1. (benzene)(1,3-cyclohexadiene)ruthenium adsorbed on amorphous SiO2 with 4.1 OH per nm², coverage 0.69 per nm², intact: r²SCAN+rVV10 (remark: one small patch, and a learned potential made the glass; the surface is metastable, as it has a lower form) distortion energy of the surface on adsorption 0.14 eV, ΔE_def of the adsorbate 0.10 eV, adsorbate-slab interaction energy, excluding deformation energies -1.30 eV, change in nonlocal dispersion energy on adsorption -0.53 eV
2. acetone adsorbed on bare Cu(111), coverage 1.14 per nm², intact: r²SCAN+rVV10 distortion energy of the surface on adsorption 0.05 eV, ΔE_def of the adsorbate 0.06 eV, adsorbate-slab interaction energy, excluding deformation energies -0.74 eV, change in nonlocal dispersion energy on adsorption -0.29 eV
3. CHF3 on fluorinated rutile TiO2(110) (5.2 terminal F and 5.2 bridging F per nm²), coverage 0.87 per nm², intact: r²SCAN+rVV10 (remark: the surface is metastable, as it has a lower form) distortion energy of the surface on adsorption 0.01 eV, ΔE_def of the adsorbate 0.00 eV, adsorbate-slab interaction energy, excluding deformation energies -0.28 eV, change in nonlocal dispersion energy on adsorption -0.15 eV, ΔZPE of adsorption 0.02 eV, largest harmonic wavenumber of the adsorbed species 3131 cm^-1
4. SiMe3(NMe2) adsorbed on Si0.5Ge0.5(100)-(2×1), with one Cl on each dimer atom, coverage 0.82 per nm², intact: r²SCAN+rVV10 (remark: one random arrangement of the alloy) distortion energy of the surface on adsorption 0.00 eV, ΔE_def of the adsorbate 0.00 eV, adsorbate-slab interaction energy, excluding deformation energies -0.49 eV, change in nonlocal dispersion energy on adsorption -0.32 eV